Calculated properties

Crystal, Symmetry, Theory, Lowest ω_opt(Γ) (< 0 if imaginary) [cm^-1]
LaIrGe, P213, PET-MAD-S 1.6 (machine-learned potential), 32.20
Ca2MoN3, P-1, MACE-MPA-0+D3(BJ) (machine-learned potential), 89.11
Fe2Al, I41/amd, PET-OMat-S (machine-learned potential), 110.3
MnFe3PtNi3, P4mm, SevenNet-0 (machine-learned potential), 54.41
CsCuF3, P4/mbm, SevenNet-0 (machine-learned potential), -35.05
LaIn6, P4/nbm, PBEsol, 20.92
Sr2HfBiO6, P21/c, PBEsol, 71.75
CsAcS2, R3m, PBEsol, 46.43
Ta7Cr6, R-3m, PBEsol, 68.41
Y3RhPd2In2Sn, Amm2, PET-OMat-S (machine-learned potential), 79.27
MgCdO2, Pmmn, PBEsol, 92.84
CsRbPtC2, P3m1, PBEsol, 31.30
Hf2RuZn, P4/mmm, PET-MAD-S 1.6 (machine-learned potential), 78.78
BaGdO2, R-3m, PBEsol, 92.64
MnCoPtGa, F-43m, PBEsol, 173.7
RbNa2H3, Immm, PBEsol, 75.15